First-principles data

Crystal	Symmetry	Method	Polycrystalline shear modulus in the Voigt-Reuss-Hill approximation [GPa]	Modulus of elasticity (Hill average) [GPa]	Hill-averaged Poisson ratio	Empirically predicted hardness HV [GPa]	Aggregate compressional wave velocity VP [km/s]
GaAl3P3As	Pm	PBEsol	45.48	115.2	0.267	6.867	6.737